DFT results

When rhombohedral In₄GaPAs₄ in R3m, #160 (+4.5% biaxial strain in the (0001) plane, other dimensions held) is calculated with HSE06 hybrid DFT, the computed band-gap energy is 0.16 eV. We ran OFR2 on trigonal Ga₂AlBSb₄ in P3m1, #156 (+2% biaxial strain in the (0001) plane) and found that its computed band-gap energy is 0.00 eV. When orthorhombic HfNbWAl₉ in Fmm2, #42 is calculated with HSEsol, the computed band-gap energy is 0.00 eV. When Mn2CoSi in F-43m (on the lattice of Mn2RuSi) is calculated with HSE06 hybrid DFT, the computed band-gap energy is 0.00 eV. We ran DD-RSH-CAM on monoclinic Rb₃LaCl₆ in C2/m, #12 and found that its computed band-gap energy is 8.80 eV. When BaTlO6I in P312 is calculated with DFT-LDA, the computed band-gap energy is 1.65 eV. We ran HISS+SOC on cubic Pd₇Zn in Fm3̄m, #225 and found that its computed band-gap energy is 0.00 eV. We ran DFT (PBEsol) on Ba2MgInZn2Ga4 in C222 (-1% biaxial strain in the (001) plane) and found that its computed band-gap energy is 0.00 eV. When tetragonal Co₄NiPtGa₆ in I4/mmm, #139 (at 10 GPa) is calculated with r²SCAN+SOC, the computed band-gap energy is 0.00 eV. We ran r2SCAN meta-GGA on triclinic SbTeSe in P1̄, #2 (remark: doubtful: the cell's symmetry or starting geometry may have kept it from a lower structure) and found that its computed band-gap energy is 0.26 eV. When ZrRhSb in F-43m (+1.5% biaxial strain in the (110) plane) is calculated with DD-RSH-CAM, the computed band-gap energy is 1.17 eV. We ran HSE06 hybrid DFT on hexagonal Ti₆InSn in P6̄m2, #187 (on the lattice of Ti6InGe) and found that its computed band-gap energy is 0.00 eV.